First-principles data

Within HSE06-D3(BJ)//r²SCAN+rVV10, the reaction [C2H3O2]* + Mo(cht)(CO)3 → [C2H3O2]Mo(cht)(CO)2* + CO (Mo(cht)(CO)3 = tricarbonyl(cycloheptatriene)molybdenum) at a full inhibitor layer of acetic acid (bound by AcOH + OH* → C2H3O2* + H2O; 3.4 per nm²) on a-SiO2 with an OH site density of 4.1 sites/nm² (A = 1.45 nm² per cell) (remark: not checked against measurements; an unconfirmed saddle; one patch of a glass that a learned potential made; the slab has a lower form) is found to have a transition-state energy (relative to the separated reactants) of 0.87 eV and an activation barrier (from the adsorbed state) of 1.64 eV.